Computed values

compound, system, theory, remark, result
"amino-functionalized HfO2(001) (monoclinic phase, μ-NH2 coverage 3.8/nm², μ-OH coverage 3.8/nm²)", "reaction O-H* + Hf(NMe2)4 → O-Hf(NMe2)3* + HNMe2 (Hf(NMe2)4 = tetrakis(dimethylamido)hafnium), surface cell area 1.06 nm²", ωB97M-V//r²SCAN+rVV10, r2SCAN+rVV10 missed its lab check on barriers; a lower path may exist; crowded by its periodic images; the slab has a lower form, ΔE‡ (from the adsorbed state) 0.42 eV; transition-state energy relative to the separated reactants -1.44 eV
α-cristobalite SiO2(101) with 4.9 single silanols per nm², "reaction Mo(PhEt)2 → Mo(PhEt)* + PhEt (Mo(PhEt)2 = bis(ethylbenzene)molybdenum), 1.63 nm² cell", rev-vdW-DF2//r²SCAN+rVV10, not checked against measurements, overall energy change of reaction from isolated reactants to isolated products 2.36 eV
"TiN(111), with a full layer of F in the places of the next N", "reaction F* + Hf(NMe2)4 → NMe2* + HfF(NMe2)3 (Hf(NMe2)4 = tetrakis(dimethylamido)hafnium), 0.93 nm² cell", rev-vdW-DF2//r²SCAN+rVV10, not checked against measurements; the product isn't quite the equation's, overall energy change of reaction from isolated reactants to isolated products 0.56 eV